rev-vdW-DF2 predicts that the band of the bend of OH bonded to Si (mixed with the Si-O stretch of OH bonded to Hf and Si; motion of the slab's own bonds; one mode per cell) at the reacting site after the step O-Hf(OMe)3* + H2S → O-Hf(OMe)2(SH)* + MeOH (earlier: Hf(OMe)4 monomer binds at O-H and loses OMe as MeOH) on Q³ α-cristobalite SiO2(101) surface (4.9 SiOH nm⁻²) (slab model with a cell area of 1.6 nm²) (remark: not checked against measurements; the product may have lower forms; less sure, as it couples to atoms that were held) has an infrared intensity (per cell, field normal to the surface) of 86 km/mol.